Computed values

Al–Cr pair (neutral atoms, isolated), lowest electronic state found; scalar-relativistic r²SCAN; energy of the next electron configuration found above the lowest (2 Å apart) 0.36 eV; energy of the next electron configuration found above the lowest (2.2 Å apart) 0.13 eV; energy of the next electron configuration found above the lowest (2.4 Å apart) 0.08 eV
Al–Y pair (neutral atoms, isolated), lowest electronic state found; scalar-relativistic r²SCAN; energy of the next electron configuration found above the lowest (1.2 Å apart) 0.42 eV; energy of the next electron configuration found above the lowest (1.3 Å apart) 0.79 eV; energy of the next electron configuration found above the lowest (1.4 Å apart) 0.91 eV; energy of the next electron configuration found above the lowest (1.5 Å apart) 0.87 eV; energy of the next electron configuration found above the lowest (1.6 Å apart) 0.73 eV; energy of the next electron configuration found above the lowest (1.8 Å apart) 0.32 eV
Li–Cr pair (neutral atoms, isolated), lowest electronic state found; scalar-relativistic r²SCAN; energy of the next electron configuration found above the lowest (1.6 Å apart) 0.88 eV; energy of the next electron configuration found above the lowest (1.8 Å apart) 0.89 eV; energy of the next electron configuration found above the lowest (2 Å apart) 0.83 eV; energy of the next electron configuration found above the lowest (2.2 Å apart) 0.77 eV
K–Lu pair (neutral atoms, isolated), lowest electronic state found; scalar-relativistic r²SCAN; energy of the next electron configuration found above the lowest (0.7 Å apart) 0.29 eV; energy of the next electron configuration found above the lowest (0.8 Å apart) 0.54 eV; energy of the next electron configuration found above the lowest (0.9 Å apart) 0.82 eV; energy of the next electron configuration found above the lowest (1 Å apart) 0.54 eV; energy of the next electron configuration found above the lowest (1.1 Å apart) 0.60 eV; energy of the next electron configuration found above the lowest (1.2 Å apart) 0.57 eV
Mg–Co pair (neutral atoms, isolated), lowest electronic state found; scalar-relativistic r²SCAN; energy of the next electron configuration found above the lowest (0.7 Å apart) 0.50 eV; energy of the next electron configuration found above the lowest (0.8 Å apart) 0.50 eV; energy of the next electron configuration found above the lowest (0.9 Å apart) 0.60 eV; energy of the next electron configuration found above the lowest (1 Å apart) 0.82 eV; energy of the next electron configuration found above the lowest (1.2 Å apart) 0.63 eV; energy of the next electron configuration found above the lowest (1.3 Å apart) 0.05 eV
an isolated pair of neutral Ti and Pd atoms, lowest electronic state found; scalar-relativistic r²SCAN; energy of the next electron configuration found above the lowest (1.1 Å apart) 0.02 eV; energy of the next electron configuration found above the lowest (1.2 Å apart) 0.01 eV; energy of the next electron configuration found above the lowest (1.3 Å apart) 0.12 eV; energy of the next electron configuration found above the lowest (1.4 Å apart) 0.39 eV; energy of the next electron configuration found above the lowest (1.5 Å apart) 0.60 eV; energy of the next electron configuration found above the lowest (1.6 Å apart) 0.50 eV
an isolated pair of neutral C and Y atoms, lowest electronic state found; scalar-relativistic r²SCAN; energy of the next electron configuration found above the lowest (0.3 Å apart) 0.61 eV; energy of the next electron configuration found above the lowest (0.35 Å apart) 0.34 eV; energy of the next electron configuration found above the lowest (0.4 Å apart) 0.24 eV; energy of the next electron configuration found above the lowest (0.45 Å apart) 0.31 eV; energy of the next electron configuration found above the lowest (0.5 Å apart) 0.20 eV; energy of the next electron configuration found above the lowest (0.6 Å apart) 0.10 eV
an isolated pair of neutral Mo and Pd atoms, lowest electronic state found; scalar-relativistic r²SCAN; energy of the next electron configuration found above the lowest (0.3 Å apart) 0.77 eV; energy of the next electron configuration found above the lowest (0.35 Å apart) 0.16 eV; energy of the next electron configuration found above the lowest (0.4 Å apart) 0.36 eV; energy of the next electron configuration found above the lowest (0.45 Å apart) 0.05 eV; energy of the next electron configuration found above the lowest (0.5 Å apart) 0.20 eV; energy of the next electron configuration found above the lowest (0.6 Å apart) 0.06 eV
an isolated pair of neutral Na and W atoms, lowest electronic state found; scalar-relativistic r²SCAN; energy of the next electron configuration found above the lowest (0.9 Å apart) 0.18 eV; energy of the next electron configuration found above the lowest (1 Å apart) 0.17 eV; energy of the next electron configuration found above the lowest (1.1 Å apart) 0.26 eV; energy of the next electron configuration found above the lowest (1.2 Å apart) 0.91 eV; energy of the next electron configuration found above the lowest (1.3 Å apart) 0.46 eV; energy of the next electron configuration found above the lowest (1.4 Å apart) 0.05 eV
Si–Ir pair (neutral atoms, isolated), lowest electronic state found; scalar-relativistic r²SCAN; energy of the next electron configuration found above the lowest (1.1 Å apart) 0.85 eV; energy of the next electron configuration found above the lowest (1.5 Å apart) 0.66 eV; energy of the next electron configuration found above the lowest (1.6 Å apart) 0.23 eV; energy of the next electron configuration found above the lowest (1.8 Å apart) 0.28 eV; energy of the next electron configuration found above the lowest (2 Å apart) 0.51 eV
an isolated pair of neutral Se and Pd atoms, lowest electronic state found; scalar-relativistic r²SCAN; energy of the next electron configuration found above the lowest (1.4 Å apart) 0.88 eV; energy of the next electron configuration found above the lowest (1.5 Å apart) 0.98 eV; energy of the next electron configuration found above the lowest (1.6 Å apart) 0.99 eV; energy of the next electron configuration found above the lowest (1.8 Å apart) 0.87 eV; energy of the next electron configuration found above the lowest (2 Å apart) 0.68 eV
Pd–Sn pair (neutral atoms, isolated), lowest electronic state found; scalar-relativistic r²SCAN; energy of the next electron configuration found above the lowest (1.8 Å apart) 0.46 eV; energy of the next electron configuration found above the lowest (2 Å apart) 0.54 eV; energy of the next electron configuration found above the lowest (2.2 Å apart) 0.49 eV